Simulation summary

formula; space group; system; method; lowest zone-center optical phonon frequency (negative if imaginary) [cm⁻¹]
theta-Al2O3; C2/m; [010] axis strained uniaxially by +0.5%; rigid-ion Morse (force field); 179.0
2H-CSi; P6_3mc; under biaxial strain of +1.5% in the (0001) plane; DFT (LDA); 261.6
orthorhombic CN4SiTa4Zr4; C222; -; MACE-MPA-0 (machine-learned potential); -27.72
InSe; -; free-standing 2D crystal, biaxially strained in plane by +1%; AM05; 36.80